Calculated properties

According to DFT-PBEsol, rhombohedral Rb1 Sc1 Te2 (space group #166) has an elastic stiffness coefficient c13 of 20.64 GPa, an elastic stiffness coefficient c33 of 59.38 GPa, an elastic stiffness coefficient c44 of 21.74 GPa, a VRH Poisson's ratio of 0.254, a polycrystalline longitudinal sound velocity of 3.458 km/s and a shear sound speed (polycrystalline) of 1.987 km/s.